Task: estimate the HSE06 result for a Na–Na defect pair (Na_Mg–Na_Mg) in MgO (charge 0, spin 1, about D2h symmetry, nucleus: Mg with 6 O at 2.07 to 2.19 Å, 2.19 Å from the atom with the most spin, mean of 4 alike) (remark: HSE06, which gave the structure, may spread the hole too far).
Answer: ²⁵Mg NQCC 4.02 MHz, EFG asymmetry parameter η 0.18, N↑ − N↓ in the atom's Voronoi cell -0.005 electrons, s contribution to the site's PAW-sphere spin magnetisation -0.001 electrons and atomic p spin population ρp (PAW sphere) -0.001 electrons